First-principles data

gaseous Hf(OMe)2, name: dimethoxohafnium
functional: binary-encounter-Bethe (BEB) theory on G0W0 levels//ωB97X-D3(BJ)
remark: not checked against measurements
electron-impact total ionization cross section (TICS) at 50 eV: 15.0 Å²
electron-impact total ionization cross section (TICS) at 70 eV: 15.5 Å²
electron-impact total ionization cross section (TICS) at 100 eV: 15.0 Å²
electron-impact total ionization cross section (TICS) at 200 eV: 11.9 Å²
electron-impact total ionization cross section (TICS) at 500 eV: 7.05 Å²
electron-impact total ionization cross section (TICS) at 1000 eV: 4.29 Å²

gaseous In(NMe2)3, name: tris(dimethylamido)indium
functional: binary-encounter-Bethe (BEB) theory on G0W0 levels//ωB97X-D3(BJ)
remark: not checked against measurements
electron-impact total ionization cross section (TICS) at 50 eV: 29.4 Å²
electron-impact total ionization cross section (TICS) at 70 eV: 31.1 Å²
electron-impact total ionization cross section (TICS) at 100 eV: 30.3 Å²
electron-impact total ionization cross section (TICS) at 200 eV: 24.2 Å²
electron-impact total ionization cross section (TICS) at 500 eV: 14.3 Å²
electron-impact total ionization cross section (TICS) at 1000 eV: 8.73 Å²

gaseous TaO(OMe), name: methoxooxotantalum
functional: binary-encounter-Bethe (BEB) theory on G0W0 levels//ωB97X-D3(BJ)
remark: not checked against measurements; spin-contaminated
electron-impact total ionization cross section (TICS) at 50 eV: 11.2 Å²
electron-impact total ionization cross section (TICS) at 70 eV: 11.7 Å²
electron-impact total ionization cross section (TICS) at 100 eV: 11.5 Å²
electron-impact total ionization cross section (TICS) at 200 eV: 9.28 Å²
electron-impact total ionization cross section (TICS) at 500 eV: 5.56 Å²
electron-impact total ionization cross section (TICS) at 1000 eV: 3.40 Å²

gaseous TaO(NH2), name: amidooxotantalum
functional: binary-encounter-Bethe (BEB) theory on G0W0 levels//ωB97X-D3(BJ)
remark: not checked against measurements; spin-contaminated
electron-impact total ionization cross section (TICS) at 50 eV: 9.72 Å²
electron-impact total ionization cross section (TICS) at 70 eV: 10.1 Å²
electron-impact total ionization cross section (TICS) at 100 eV: 9.73 Å²
electron-impact total ionization cross section (TICS) at 200 eV: 7.74 Å²
electron-impact total ionization cross section (TICS) at 500 eV: 4.59 Å²
electron-impact total ionization cross section (TICS) at 1000 eV: 2.80 Å²

gaseous YH2, name: yttrium dihydride
functional: binary-encounter-Bethe (BEB) theory on G0W0 levels//ωB97X-D3(BJ)
remark: not checked against measurements
electron-impact total ionization cross section (TICS) at 50 eV: 7.42 Å²
electron-impact total ionization cross section (TICS) at 70 eV: 7.14 Å²
electron-impact total ionization cross section (TICS) at 100 eV: 6.46 Å²
electron-impact total ionization cross section (TICS) at 200 eV: 4.69 Å²
electron-impact total ionization cross section (TICS) at 500 eV: 2.59 Å²
electron-impact total ionization cross section (TICS) at 1000 eV: 1.54 Å²

gaseous Hf(NMe2)3(NEtMe), name: tris(dimethylamido)(ethylmethylamido)hafnium
functional: binary-encounter-Bethe (BEB) theory on G0W0 levels//ωB97X-D3(BJ)
remark: not checked against measurements
electron-impact total ionization cross section (TICS) at 50 eV: 41.7 Å²
electron-impact total ionization cross section (TICS) at 70 eV: 43.8 Å²
electron-impact total ionization cross section (TICS) at 100 eV: 42.3 Å²
electron-impact total ionization cross section (TICS) at 200 eV: 33.3 Å²
electron-impact total ionization cross section (TICS) at 500 eV: 19.4 Å²
electron-impact total ionization cross section (TICS) at 1000 eV: 11.7 Å²

gaseous OsCp, name: (cyclopentadienyl)osmium
functional: binary-encounter-Bethe (BEB) theory on G0W0 levels//ωB97X-D3(BJ)
remark: not checked against measurements; a structure keeps a stray imaginary mode
electron-impact total ionization cross section (TICS) at 50 eV: 19.7 Å²
electron-impact total ionization cross section (TICS) at 70 eV: 20.1 Å²
electron-impact total ionization cross section (TICS) at 100 eV: 19.1 Å²
electron-impact total ionization cross section (TICS) at 200 eV: 14.9 Å²
electron-impact total ionization cross section (TICS) at 500 eV: 8.62 Å²
electron-impact total ionization cross section (TICS) at 1000 eV: 5.20 Å²

gaseous Nb(OH), name: hydroxoniobium
functional: binary-encounter-Bethe (BEB) theory on G0W0 levels//ωB97X-D3(BJ)
remark: not checked against measurements
electron-impact total ionization cross section (TICS) at 50 eV: 9.19 Å²
electron-impact total ionization cross section (TICS) at 70 eV: 9.29 Å²
electron-impact total ionization cross section (TICS) at 100 eV: 8.83 Å²
electron-impact total ionization cross section (TICS) at 200 eV: 6.89 Å²
electron-impact total ionization cross section (TICS) at 500 eV: 4.03 Å²
electron-impact total ionization cross section (TICS) at 1000 eV: 2.44 Å²